crystal, symmetry, functional, result
Ba2MgMo4(P2O7)4, P1, r²SCAN+U, electron mass (at 11° from b) 14 m_e; electron mass (at 20° from [10−1]) 18 m_e; electron mass (at 15° from [1−11]) 23 m_e
Ba₃NiOs₂O₉, "P3̄m1, trigonal", r²SCAN+U, electron mass (in the ab plane) 3.6 m_e
Mn₂Sb₃O₅I₃, "P1̄, triclinic", r²SCAN+U+rVV10, electron mass (at 6° from the normal to the bc plane) 0.57 m_e; electron mass (at 22° from b) 1.5 m_e; electron mass (at 19° from [011]) 3.3 m_e
Rb₄LaU₃Te₈, "R3̄m, rhombohedral", r²SCAN+rVV10, electron mass (in the ab plane) 0.40 m_e; electron mass (along c) 0.81 m_e